At the DFT (r2SCAN) level, TiFe3Co8Si4 (Pm-3m) shows an enthalpy of formation of -0.47 eV per atom. According to DFT (r2SCAN), SrC3F (P-3m1) has a crystal density of 3.63 g/cm3, an energy relative to the most stable decomposition products of 43 meV per atom, a cohesive energy of the solid of 6.39 eV per atom and a DOS(E_F) of 0.20 per eV per atom. At the DFT (r2SCAN) level, Be2B2O5 (Pbcn) shows an enthalpy of formation of -2.69 eV per atom. At the DFT (r2SCAN) level, the (10-11) GaLuO3 surface (P6_3/mmc) shows a γ_surf of 1.35 J m⁻².